Simulation summary

- monoclinic HfO2, substitutional lead on the hafnium site (Pb(Hf)), charge +1, spin 1/2, about C1 symmetry, nucleus: O with 2 Hf at 2.05 to 2.16 Å and 1 Pb at 2.10 Å, 2.85 Å from the atom with the most spin: HSE ¹⁷O HFC principal value Aii (lowest in magnitude) 0.90 MHz, principal component of A(¹⁷O) with the second-largest magnitude 1.36 MHz, ¹⁷O A-tensor eigenvalue of largest magnitude -11.8 MHz, core correction A1c to the ¹⁷O Fermi-contact hyperfine coupling 3.27 MHz